In3Ga2As4Sb [Imm2], (100) surface, 4.2 Å film by PBE+D3(BJ) → E_vac − E_CBM 3.90 eV
WSSe [P-3m1], two-dimensional crystal, 2 monolayers by SCAN → E_vac − E_CBM 4.35 eV
GeSnO4 [Cmmm], (010) face, 6.6 Å thick layer by GGA-PBEsol → E_vac − E_CBM 6.38 eV
In2NP [P3m1], (11-20) face, 7.8 Å thick layer by PW91 → E_vac − E_CBM 4.66 eV
polar orthorhombic ZrO2, (100) face, 5.2 Å thick layer by GGA-PBE → E_vac − E_CBM 3.44 eV; vs measured: ZrO2 (phase not stated): electron affinity = 2.07 eV
InGaSbAs [R3m], (11-20) face, 6.5 Å thick layer by GGA-PBEsol → E_vac − E_CBM 4.62 eV
BeCl2 [P-3m1], two-dimensional crystal, layer number N = 1 by rev-vdW-DF2 → E_vac − E_CBM 1.89 eV
CdZnO2 [R3m], (11-20) face, 10.0 Å thick layer by GGA-PBEsol → E_vac − E_CBM 4.97 eV
Ga5PAs4 [R3m], (11-20) face, 6.0 Å thick layer by DFT-LDA → E_vac − E_CBM 4.96 eV
MgSiN2 [P3m1], (11-20) surface, 4.7 Å film by PBE0@PBE → E_vac − E_CBM 2.90 eV
InAlP2 [Pmc2_1], (010) face, 13.8 Å thick layer by r²SCAN → E_vac − E_CBM 3.81 eV
AgInTe2 [R3m], (11-20) face, 4.7 Å thick layer by GGA-PBEsol → E_vac − E_CBM 3.88 eV
BeSiCS, two-dimensional crystal by vdW-DF-cx (remark: doubtful) → E_vac − E_CBM 4.50 eV
In2SeS [P3m1], two-dimensional crystal, layer number N = 1 by PBE+D3(BJ) (remark: doubtful) → E_vac − E_CBM 4.54 eV
SnSi5 [Imm2], (010) face, hydrogen-terminated film, 11.9 Å thick by GGA-PBEsol → E_vac − E_CBM 3.77 eV
HfSSe [P2_1/m], two-dimensional crystal, 2 monolayers by DFT-LDA → E_vac − E_CBM 5.34 eV
SnGeSb4Te8 [C2/m], sheet, 2 layers by HSEsol → E_vac − E_CBM 4.26 eV
Te5Se [P2], (100) face, 17.4 Å thick layer by HSE06@PBE → E_vac − E_CBM 4.50 eV
Mg2H2O3 [P-3m1], two-dimensional crystal, layer number N = 1 by PBE+D3(BJ) → E_vac − E_CBM 1.09 eV
GaAlP2 [P3m1], (11-20) surface, 9.7 Å film by GGA-PBE → E_vac − E_CBM 3.93 eV
LiCl, (10-10) film, about 14 Å thick by GGA-PBEsol → E_vac − E_CBM 1.82 eV
LiTaO3 [Cmcm], (100) surface, 9.9 Å film by DFT-LDA → E_vac − E_CBM 4.65 eV
InGaAlN3 [P2_1], (001) face, 14.7 Å thick layer by GGA-PBEsol → E_vac − E_CBM 4.54 eV
Y2ScInN4 [Cm], (010) face, 8.4 Å thick layer by optB88-vdW → E_vac − E_CBM 2.51 eV
Mg3P2 [Pn-3m], (111) face, 7.0 Å thick layer by PBE0@PBE → E_vac − E_CBM 2.20 eV
Bi2O2Se [I4/mmm], (101) surface, 3.7 Å film by HSE06@PBE → E_vac − E_CBM 3.29 eV
monoclinic CaC2-II, (010) face, 8.2 Å thick layer by DFT-LDA → E_vac − E_CBM 3.57 eV
HfZrP2Cl2 [Pm], two-dimensional crystal, 2 monolayers by GGA-PBE (remark: doubtful) → E_vac − E_CBM 5.52 eV
wurtzite InN [P63mc], (10-10) surface, 12.3 Å film by HSE → E_vac − E_CBM 4.79 eV; vs measured: InN (P63mc): electron affinity = 5.8 eV (approximate value)
wurtzite GaAs [P63mc], (11-20) surface, 8.0 Å film by PBE+D3 → E_vac − E_CBM 3.60 eV; vs measured: GaAs (F-43m): electron affinity = 4.07 eV (300 K)
AgBiS2 [R-3m], (11-20) face, 8.1 Å thick layer by DFT-LDA → E_vac − E_CBM 4.23 eV
In3GaSe4, two-dimensional crystal by PBE+D3(BJ) (remark: doubtful) → E_vac − E_CBM 4.53 eV